{"compound": "C2GeHgZr4", "space_group": "P-6m2", "method": "PET-MAD-S 1.6 (machine-learned potential)", "bulk elastic modulus [GPa]": 115}
{"compound": "rocksalt indium(II) selenide", "method": "r2SCAN+D3(BJ)-ATM", "near-Fermi-level density of states (DOS, window half-width ≈ 0.2 eV) [states/eV per atom]": 0.472, "Fermi-surface average of vF [10⁵ m/s]": 8.678, "G_Hill [GPa]": 15.47, "Young's modulus (Voigt–Reuss–Hill average) [GPa]": 42.76, "energy relative to the R3m phase [meV/atom]": 114.3, "ν (Hill average)": 0.382}
{"compound": "NbO8TaY2", "space_group": "C2", "method": "SevenNet-l3i5 (machine-learned potential)", "G_Hill [GPa]": 59.59, "Young's modulus (Voigt–Reuss–Hill average) [GPa]": 156.3, "ν (Hill average)": 0.312, "vL (polycrystal) [km s⁻¹]": 5.876, "speed of sound (shear waves, polycrystal) [km s⁻¹]": 3.074, "θD from the mean sound velocity [K]": 438.6}
{"compound": "tin(IV) sulfide", "space_group": "P4_2/mnm", "method": "MACE-MPA-0 (machine-learned potential)", "lowest optical-branch frequency at the BZ center (negative for an imaginary mode) [1/cm]": -49.65}
{"compound": "Nb3Sb4Ta", "space_group": "Cm", "method": "MACE-MPA-0+D3(BJ) (machine-learned potential)", "G_Hill [GPa]": 73.57, "Young's modulus (Voigt–Reuss–Hill average) [GPa]": 192.6, "frequency of the highest optical mode at Γ in the computed cell [1/cm]": 252.5, "energy difference ΔE with respect to the Pmm2 ordered configuration [meV/atom]": 3.777}
{"compound": "Li2NbO6Ta", "space_group": "R-3", "method": "PBE", "electron band mass [m_0]": 0.63}
{"compound": "Co3NiSi8", "space_group": "R-3m", "system": "-3% biaxial strain in the (0001) plane", "method": "PBEsol", "a-axis lattice constant [angstrom]": 3.649, "lattice parameter c [angstrom]": 37.87, "D_calc [g/cc]": 5.250, "average distance from each atom to its closest neighbor [angstrom]": 2.263, "minimum first-shell coordination distance d_min of Si [angstrom]": 2.244, "distance from silicon to the furthest atom in its first coordination sphere [angstrom]": 2.670}
{"compound": "O4TiV", "space_group": "P2_1/m", "method": "PBE", "minimum first-shell coordination distance d_min of V [angstrom]": 1.706, "distance from vanadium to the furthest atom in its first coordination sphere [angstrom]": 1.936}